DFT results

## ordered Sc0.5In0.5N [Pmc21, no. 26]
HSE06 results
lattice thermal conductivity along a at 300 K by the Boltzmann equation in HSE06: 59.29 W/(m K)
lattice thermal conductivity along b at 300 K by the Boltzmann equation in HSE06: 39.36 W/(m K)
lattice thermal conductivity along c at 300 K by the Boltzmann equation in HSE06: 44.70 W/(m K)
free path beyond which half of the heat is carried at 300 K by the Boltzmann equation in HSE06: 185.7 nm
mean lattice thermal conductivity with one isotope of each element at 300 K by the Boltzmann equation in HSE06: 47.98 W/(m K)
share of the heat-carrying phonons' scattering that is by four-phonon collisions at 300 K by the Boltzmann equation in HSE06: 3.6 %

## GaAl2N3 [Cm, no. 8]
HSE06 results
lattice thermal conductivity along a at 300 K by the Boltzmann equation in HSE06: 110.46 W/(m K)
lattice thermal conductivity along b at 300 K by the Boltzmann equation in HSE06: 155.13 W/(m K)
lattice thermal conductivity along c at 300 K by the Boltzmann equation in HSE06: 116.18 W/(m K)
free path beyond which half of the heat is carried at 300 K by the Boltzmann equation in HSE06: 616.3 nm
mean lattice thermal conductivity with one isotope of each element at 300 K by the Boltzmann equation in HSE06: 134.64 W/(m K)
share of the heat-carrying phonons' scattering that is by four-phonon collisions at 300 K by the Boltzmann equation in HSE06: 1.9 %

## Mg2InPN4 [Pmn21, no. 31]
HSE06 results
lattice thermal conductivity along a at 300 K by the Boltzmann equation in HSE06: 34.78 W/(m K)
lattice thermal conductivity along b at 300 K by the Boltzmann equation in HSE06: 25.75 W/(m K)
lattice thermal conductivity along c at 300 K by the Boltzmann equation in HSE06: 34.30 W/(m K)
free path beyond which half of the heat is carried at 300 K by the Boltzmann equation in HSE06: 366.7 nm
mean lattice thermal conductivity with one isotope of each element at 300 K by the Boltzmann equation in HSE06: 32.21 W/(m K)
share of the heat-carrying phonons' scattering that is by four-phonon collisions at 300 K by the Boltzmann equation in HSE06: 2.2 %

## SrCu2S2 [I41/amd, no. 141]
HSE06 results
lattice thermal conductivity along a at 300 K by the Boltzmann equation in HSE06: 1.49 W/(m K)
lattice thermal conductivity along b at 300 K by the Boltzmann equation in HSE06: 1.49 W/(m K)
lattice thermal conductivity along c at 300 K by the Boltzmann equation in HSE06: 1.49 W/(m K)
free path beyond which half of the heat is carried at 300 K by the Boltzmann equation in HSE06: 10.8 nm
mean lattice thermal conductivity with one isotope of each element at 300 K by the Boltzmann equation in HSE06: 1.50 W/(m K)
share of the heat-carrying phonons' scattering that is by four-phonon collisions at 300 K by the Boltzmann equation in HSE06: 23.0 %

## Li2W2O7 [P-1, no. 2]
HSE06 results
lattice thermal conductivity along a at 300 K by the Boltzmann equation in HSE06: 5.92 W/(m K)
lattice thermal conductivity along b at 300 K by the Boltzmann equation in HSE06: 3.07 W/(m K)
lattice thermal conductivity along c at 300 K by the Boltzmann equation in HSE06: 4.37 W/(m K)
free path beyond which half of the heat is carried at 300 K by the Boltzmann equation in HSE06: 50.6 nm
mean lattice thermal conductivity with one isotope of each element at 300 K by the Boltzmann equation in HSE06: 4.49 W/(m K)
share of the heat-carrying phonons' scattering that is by four-phonon collisions at 300 K by the Boltzmann equation in HSE06: 7.2 %

## Na3AlP2 [Ibam, no. 72]
HSE06 results
lattice thermal conductivity along a at 300 K by the Boltzmann equation in HSE06: 1.11 W/(m K)
lattice thermal conductivity along b at 300 K by the Boltzmann equation in HSE06: 1.22 W/(m K)
lattice thermal conductivity along c at 300 K by the Boltzmann equation in HSE06: 1.76 W/(m K)
free path beyond which half of the heat is carried at 300 K by the Boltzmann equation in HSE06: 2.6 nm
mean lattice thermal conductivity with one isotope of each element at 300 K by the Boltzmann equation in HSE06: 1.37 W/(m K)
share of the heat-carrying phonons' scattering that is by four-phonon collisions at 300 K by the Boltzmann equation in HSE06: 19.8 %

## SrSiO3 [P-1, no. 2]
HSE06 results
lattice thermal conductivity along a at 300 K by the Boltzmann equation in HSE06: 2.06 W/(m K)
lattice thermal conductivity along b at 300 K by the Boltzmann equation in HSE06: 2.16 W/(m K)
lattice thermal conductivity along c at 300 K by the Boltzmann equation in HSE06: 1.99 W/(m K)
free path beyond which half of the heat is carried at 300 K by the Boltzmann equation in HSE06: 29.1 nm
mean lattice thermal conductivity with one isotope of each element at 300 K by the Boltzmann equation in HSE06: 2.18 W/(m K)
share of the heat-carrying phonons' scattering that is by four-phonon collisions at 300 K by the Boltzmann equation in HSE06: 6.9 %

## Ca3AlAs3 [Pnma, no. 62]
HSE06 results
lattice thermal conductivity along a at 300 K by the Boltzmann equation in HSE06: 1.70 W/(m K)
lattice thermal conductivity along b at 300 K by the Boltzmann equation in HSE06: 3.49 W/(m K)
lattice thermal conductivity along c at 300 K by the Boltzmann equation in HSE06: 1.45 W/(m K)
free path beyond which half of the heat is carried at 300 K by the Boltzmann equation in HSE06: 14.8 nm
mean lattice thermal conductivity with one isotope of each element at 300 K by the Boltzmann equation in HSE06: 2.23 W/(m K)
share of the heat-carrying phonons' scattering that is by four-phonon collisions at 300 K by the Boltzmann equation in HSE06: 6.0 %

## Na2GeS3 [P21/c]
HSE06 results
lattice thermal conductivity along a at 300 K by the Boltzmann equation in HSE06: 0.82 W/(m K)
lattice thermal conductivity along b at 300 K by the Boltzmann equation in HSE06: 0.64 W/(m K)
lattice thermal conductivity along c at 300 K by the Boltzmann equation in HSE06: 1.01 W/(m K)
free path beyond which half of the heat is carried at 300 K by the Boltzmann equation in HSE06: 11.4 nm
mean lattice thermal conductivity with one isotope of each element at 300 K by the Boltzmann equation in HSE06: 0.84 W/(m K)
share of the heat-carrying phonons' scattering that is by four-phonon collisions at 300 K by the Boltzmann equation in HSE06: 16.8 %

## calcite-type InBO3
HSE06 results
lattice thermal conductivity along a at 300 K by the Boltzmann equation in HSE06: 15.93 W/(m K)
lattice thermal conductivity along b at 300 K by the Boltzmann equation in HSE06: 15.93 W/(m K)
lattice thermal conductivity along c at 300 K by the Boltzmann equation in HSE06: 16.15 W/(m K)
free path beyond which half of the heat is carried at 300 K by the Boltzmann equation in HSE06: 51.9 nm
mean lattice thermal conductivity with one isotope of each element at 300 K by the Boltzmann equation in HSE06: 16.17 W/(m K)
share of the heat-carrying phonons' scattering that is by four-phonon collisions at 300 K by the Boltzmann equation in HSE06: 4.5 %

## Na2CuFeO4 [P2/m, no. 10]
HSE06 results
remark: without scattering by spins
lattice thermal conductivity along a at 300 K by the Boltzmann equation in HSE06: 13.57 W/(m K)
lattice thermal conductivity along b at 300 K by the Boltzmann equation in HSE06: 14.85 W/(m K)
lattice thermal conductivity along c at 300 K by the Boltzmann equation in HSE06: 7.64 W/(m K)
mean lattice thermal conductivity with one isotope of each element at 300 K by the Boltzmann equation in HSE06: 11.83 W/(m K)
lattice thermal conductivity in its best direction at 300 K by the Boltzmann equation in HSE06: 14.85 W/(m K)

## LiLaF4 [I41/a, no. 88]
HSE06 results
lattice thermal conductivity along a at 300 K by the Boltzmann equation in HSE06: 3.05 W/(m K)
lattice thermal conductivity along b at 300 K by the Boltzmann equation in HSE06: 3.05 W/(m K)
lattice thermal conductivity along c at 300 K by the Boltzmann equation in HSE06: 3.89 W/(m K)
free path beyond which half of the heat is carried at 300 K by the Boltzmann equation in HSE06: 32.9 nm
mean lattice thermal conductivity with one isotope of each element at 300 K by the Boltzmann equation in HSE06: 3.33 W/(m K)
share of the heat-carrying phonons' scattering that is by four-phonon collisions at 300 K by the Boltzmann equation in HSE06: 8.0 %

## NdAlGe [I41md, no. 109]
HSE06 results
remark: without scattering by electrons; metallic, and in good metals electrons carry most of the heat; the lattice part leaves out scattering by electrons, so may be too high
lattice thermal conductivity along a at 300 K by the Boltzmann equation in HSE06: 7.25 W/(m K)
lattice thermal conductivity along b at 300 K by the Boltzmann equation in HSE06: 7.25 W/(m K)
lattice thermal conductivity along c at 300 K by the Boltzmann equation in HSE06: 6.27 W/(m K)
mean lattice thermal conductivity with one isotope of each element at 300 K by the Boltzmann equation in HSE06: 7.31 W/(m K)
lattice thermal conductivity in its best direction at 300 K by the Boltzmann equation in HSE06: 7.25 W/(m K)

## HgCrTeO6 [C2/c]
HSE06 results
remark: without scattering by spins
lattice thermal conductivity along a at 300 K by the Boltzmann equation in HSE06: 7.07 W/(m K)
lattice thermal conductivity along b at 300 K by the Boltzmann equation in HSE06: 5.97 W/(m K)
lattice thermal conductivity along c at 300 K by the Boltzmann equation in HSE06: 2.80 W/(m K)
mean lattice thermal conductivity with one isotope of each element at 300 K by the Boltzmann equation in HSE06: 5.41 W/(m K)
lattice thermal conductivity in its best direction at 300 K by the Boltzmann equation in HSE06: 7.44 W/(m K)

## ordered Ga0.5Al0.5Sb [R3m, no. 160]
HSE06 results
lattice thermal conductivity along a at 300 K by the Boltzmann equation in HSE06: 44.12 W/(m K)
lattice thermal conductivity along b at 300 K by the Boltzmann equation in HSE06: 44.12 W/(m K)
lattice thermal conductivity along c at 300 K by the Boltzmann equation in HSE06: 41.41 W/(m K)
free path beyond which half of the heat is carried at 300 K by the Boltzmann equation in HSE06: 998.2 nm
mean lattice thermal conductivity with one isotope of each element at 300 K by the Boltzmann equation in HSE06: 44.19 W/(m K)
share of the heat-carrying phonons' scattering that is by four-phonon collisions at 300 K by the Boltzmann equation in HSE06: 17.0 %

## Cr3(P2O7)2 [P-1]
HSE06 results
remark: without scattering by spins
lattice thermal conductivity along a at 300 K by the Boltzmann equation in HSE06: 8.16 W/(m K)
lattice thermal conductivity along b at 300 K by the Boltzmann equation in HSE06: 5.25 W/(m K)
lattice thermal conductivity along c at 300 K by the Boltzmann equation in HSE06: 7.76 W/(m K)
mean lattice thermal conductivity with one isotope of each element at 300 K by the Boltzmann equation in HSE06: 7.10 W/(m K)
lattice thermal conductivity in its best direction at 300 K by the Boltzmann equation in HSE06: 8.77 W/(m K)

## MgSnN2 [Pna21, no. 33]
HSE06 results
lattice thermal conductivity along a at 300 K by the Boltzmann equation in HSE06: 46.24 W/(m K)
lattice thermal conductivity along b at 300 K by the Boltzmann equation in HSE06: 44.81 W/(m K)
lattice thermal conductivity along c at 300 K by the Boltzmann equation in HSE06: 48.97 W/(m K)
free path beyond which half of the heat is carried at 300 K by the Boltzmann equation in HSE06: 408.9 nm
mean lattice thermal conductivity with one isotope of each element at 300 K by the Boltzmann equation in HSE06: 51.35 W/(m K)
share of the heat-carrying phonons' scattering that is by four-phonon collisions at 300 K by the Boltzmann equation in HSE06: 2.5 %

## calcite-type VBO3
HSE06 results
remark: without scattering by spins
lattice thermal conductivity along a at 300 K by the Boltzmann equation in HSE06: 34.56 W/(m K)
lattice thermal conductivity along b at 300 K by the Boltzmann equation in HSE06: 34.56 W/(m K)
lattice thermal conductivity along c at 300 K by the Boltzmann equation in HSE06: 32.17 W/(m K)
mean lattice thermal conductivity with one isotope of each element at 300 K by the Boltzmann equation in HSE06: 34.08 W/(m K)
lattice thermal conductivity in its best direction at 300 K by the Boltzmann equation in HSE06: 34.56 W/(m K)

## ordered Hg0.5Cd0.5Se0.5S0.5 [R3m, no. 160]
HSE06 results
lattice thermal conductivity along a at 300 K by the Boltzmann equation in HSE06: 2.47 W/(m K)
lattice thermal conductivity along b at 300 K by the Boltzmann equation in HSE06: 2.47 W/(m K)
lattice thermal conductivity along c at 300 K by the Boltzmann equation in HSE06: 1.86 W/(m K)
free path beyond which half of the heat is carried at 300 K by the Boltzmann equation in HSE06: 21.7 nm
mean lattice thermal conductivity with one isotope of each element at 300 K by the Boltzmann equation in HSE06: 2.29 W/(m K)
share of the heat-carrying phonons' scattering that is by four-phonon collisions at 300 K by the Boltzmann equation in HSE06: 37.9 %

## AgPbF6 [P-1]
HSE06 results
remark: without scattering by spins
lattice thermal conductivity along a at 300 K by the Boltzmann equation in HSE06: 1.14 W/(m K)
lattice thermal conductivity along b at 300 K by the Boltzmann equation in HSE06: 1.61 W/(m K)
lattice thermal conductivity along c at 300 K by the Boltzmann equation in HSE06: 1.96 W/(m K)
mean lattice thermal conductivity with one isotope of each element at 300 K by the Boltzmann equation in HSE06: 1.46 W/(m K)
lattice thermal conductivity in its best direction at 300 K by the Boltzmann equation in HSE06: 1.96 W/(m K)

## corundum-type Mg4Ta2O9 [P-3c1]
HSE06 results
lattice thermal conductivity along a at 300 K by the Boltzmann equation in HSE06: 6.86 W/(m K)
lattice thermal conductivity along b at 300 K by the Boltzmann equation in HSE06: 6.86 W/(m K)
lattice thermal conductivity along c at 300 K by the Boltzmann equation in HSE06: 7.93 W/(m K)
free path beyond which half of the heat is carried at 300 K by the Boltzmann equation in HSE06: 57.5 nm
mean lattice thermal conductivity with one isotope of each element at 300 K by the Boltzmann equation in HSE06: 7.26 W/(m K)
share of the heat-carrying phonons' scattering that is by four-phonon collisions at 300 K by the Boltzmann equation in HSE06: 3.5 %

## Ca4HgSe5 [R3m, no. 160]
HSE06 results
lattice thermal conductivity along a at 300 K by the Boltzmann equation in HSE06: 1.79 W/(m K)
lattice thermal conductivity along b at 300 K by the Boltzmann equation in HSE06: 1.79 W/(m K)
lattice thermal conductivity along c at 300 K by the Boltzmann equation in HSE06: 0.59 W/(m K)
free path beyond which half of the heat is carried at 300 K by the Boltzmann equation in HSE06: 8.8 nm
mean lattice thermal conductivity with one isotope of each element at 300 K by the Boltzmann equation in HSE06: 1.41 W/(m K)
share of the heat-carrying phonons' scattering that is by four-phonon collisions at 300 K by the Boltzmann equation in HSE06: 24.6 %

## ordered BeGe0.5Si0.5N2 [I-4, no. 82]
HSE06 results
lattice thermal conductivity along a at 300 K by the Boltzmann equation in HSE06: 92.21 W/(m K)
lattice thermal conductivity along b at 300 K by the Boltzmann equation in HSE06: 92.21 W/(m K)
lattice thermal conductivity along c at 300 K by the Boltzmann equation in HSE06: 112.39 W/(m K)
free path beyond which half of the heat is carried at 300 K by the Boltzmann equation in HSE06: 257.5 nm
mean lattice thermal conductivity with one isotope of each element at 300 K by the Boltzmann equation in HSE06: 115.45 W/(m K)
share of the heat-carrying phonons' scattering that is by four-phonon collisions at 300 K by the Boltzmann equation in HSE06: 1.0 %

## Ga2AlAs3 [I-4m2, no. 119]
HSE06 results
lattice thermal conductivity along a at 300 K by the Boltzmann equation in HSE06: 40.25 W/(m K)
lattice thermal conductivity along b at 300 K by the Boltzmann equation in HSE06: 40.25 W/(m K)
lattice thermal conductivity along c at 300 K by the Boltzmann equation in HSE06: 29.38 W/(m K)
free path beyond which half of the heat is carried at 300 K by the Boltzmann equation in HSE06: 391.6 nm
mean lattice thermal conductivity with one isotope of each element at 300 K by the Boltzmann equation in HSE06: 37.23 W/(m K)
share of the heat-carrying phonons' scattering that is by four-phonon collisions at 300 K by the Boltzmann equation in HSE06: 9.5 %

## MgCoO2 [P21/m, no. 11]
HSE06 results
remark: without scattering by spins
lattice thermal conductivity along a at 300 K by the Boltzmann equation in HSE06: 14.11 W/(m K)
lattice thermal conductivity along b at 300 K by the Boltzmann equation in HSE06: 18.60 W/(m K)
lattice thermal conductivity along c at 300 K by the Boltzmann equation in HSE06: 13.90 W/(m K)
mean lattice thermal conductivity with one isotope of each element at 300 K by the Boltzmann equation in HSE06: 15.39 W/(m K)
lattice thermal conductivity in its best direction at 300 K by the Boltzmann equation in HSE06: 18.60 W/(m K)

## antifluorite Mg2Ge
HSE06 results
lattice thermal conductivity along a at 300 K by the Boltzmann equation in HSE06: 9.49 W/(m K)
lattice thermal conductivity along b at 300 K by the Boltzmann equation in HSE06: 9.49 W/(m K)
lattice thermal conductivity along c at 300 K by the Boltzmann equation in HSE06: 9.49 W/(m K)
free path beyond which half of the heat is carried at 300 K by the Boltzmann equation in HSE06: 14.4 nm
mean lattice thermal conductivity with one isotope of each element at 300 K by the Boltzmann equation in HSE06: 10.08 W/(m K)
share of the heat-carrying phonons' scattering that is by four-phonon collisions at 300 K by the Boltzmann equation in HSE06: 7.4 %
observed: thermal conductivity 0.1 W/(cm K) (298 K, modulated Angström method)

## brownmillerite Ca2Al2O5
HSE06 results
lattice thermal conductivity along a at 300 K by the Boltzmann equation in HSE06: 4.48 W/(m K)
lattice thermal conductivity along b at 300 K by the Boltzmann equation in HSE06: 5.27 W/(m K)
lattice thermal conductivity along c at 300 K by the Boltzmann equation in HSE06: 6.00 W/(m K)
free path beyond which half of the heat is carried at 300 K by the Boltzmann equation in HSE06: 30.3 nm
mean lattice thermal conductivity with one isotope of each element at 300 K by the Boltzmann equation in HSE06: 5.26 W/(m K)
share of the heat-carrying phonons' scattering that is by four-phonon collisions at 300 K by the Boltzmann equation in HSE06: 10.3 %

## La2Sn2O7 pyrochlore
HSE06 results
lattice thermal conductivity along a at 300 K by the Boltzmann equation in HSE06: 6.46 W/(m K)
lattice thermal conductivity along b at 300 K by the Boltzmann equation in HSE06: 6.46 W/(m K)
lattice thermal conductivity along c at 300 K by the Boltzmann equation in HSE06: 6.46 W/(m K)
free path beyond which half of the heat is carried at 300 K by the Boltzmann equation in HSE06: 116.2 nm
mean lattice thermal conductivity with one isotope of each element at 300 K by the Boltzmann equation in HSE06: 6.48 W/(m K)
share of the heat-carrying phonons' scattering that is by four-phonon collisions at 300 K by the Boltzmann equation in HSE06: 7.2 %

## Li3TaO4 [P2/c]
HSE06 results
lattice thermal conductivity along a at 300 K by the Boltzmann equation in HSE06: 2.07 W/(m K)
lattice thermal conductivity along b at 300 K by the Boltzmann equation in HSE06: 2.39 W/(m K)
lattice thermal conductivity along c at 300 K by the Boltzmann equation in HSE06: 3.09 W/(m K)
free path beyond which half of the heat is carried at 300 K by the Boltzmann equation in HSE06: 26.4 nm
mean lattice thermal conductivity with one isotope of each element at 300 K by the Boltzmann equation in HSE06: 2.54 W/(m K)
share of the heat-carrying phonons' scattering that is by four-phonon collisions at 300 K by the Boltzmann equation in HSE06: 8.6 %

## AgO [P21/c, no. 14]
HSE06 results
lattice thermal conductivity along a at 300 K by the Boltzmann equation in HSE06: 10.40 W/(m K)
lattice thermal conductivity along b at 300 K by the Boltzmann equation in HSE06: 6.66 W/(m K)
lattice thermal conductivity along c at 300 K by the Boltzmann equation in HSE06: 12.03 W/(m K)
free path beyond which half of the heat is carried at 300 K by the Boltzmann equation in HSE06: 21.1 nm
mean lattice thermal conductivity with one isotope of each element at 300 K by the Boltzmann equation in HSE06: 9.51 W/(m K)
share of the heat-carrying phonons' scattering that is by four-phonon collisions at 300 K by the Boltzmann equation in HSE06: 16.8 %

## Zn3BeS4 [R3m, no. 160]
HSE06 results
lattice thermal conductivity along a at 300 K by the Boltzmann equation in HSE06: 17.42 W/(m K)
lattice thermal conductivity along b at 300 K by the Boltzmann equation in HSE06: 17.42 W/(m K)
lattice thermal conductivity along c at 300 K by the Boltzmann equation in HSE06: 15.87 W/(m K)
free path beyond which half of the heat is carried at 300 K by the Boltzmann equation in HSE06: 129.8 nm
mean lattice thermal conductivity with one isotope of each element at 300 K by the Boltzmann equation in HSE06: 18.08 W/(m K)
share of the heat-carrying phonons' scattering that is by four-phonon collisions at 300 K by the Boltzmann equation in HSE06: 10.1 %

## BeP2 [C2/c]
HSE06 results
lattice thermal conductivity along a at 300 K by the Boltzmann equation in HSE06: 100.16 W/(m K)
lattice thermal conductivity along b at 300 K by the Boltzmann equation in HSE06: 97.65 W/(m K)
lattice thermal conductivity along c at 300 K by the Boltzmann equation in HSE06: 86.98 W/(m K)
free path beyond which half of the heat is carried at 300 K by the Boltzmann equation in HSE06: 414.9 nm
mean lattice thermal conductivity with one isotope of each element at 300 K by the Boltzmann equation in HSE06: 94.15 W/(m K)
share of the heat-carrying phonons' scattering that is by four-phonon collisions at 300 K by the Boltzmann equation in HSE06: 4.8 %